First-principles data

formula; space group; functional; result
Rb2CrCl5·H2O; Pnma; r²SCAN+U; "mean Bader atomic volume of rubidium 27.6 Å³; mean Bader atomic volume of chromium 8.9 Å³; mean Bader atomic volume of oxygen 17.1 Å³; mean Bader atomic volume of hydrogen 2.1 Å³; mean Bader atomic volume of chlorine 32.0 Å³"
LaY3Pd4; Pm; r2SCAN meta-GGA; "shear modulus G 24.9 GPa; elastic modulus 68.1 GPa; Poisson ratio 0.37; density ρ 7.49 g/cm^3; bulk modulus under hydrostatic loading 83.3 GPa; universal anisotropic index 0.49"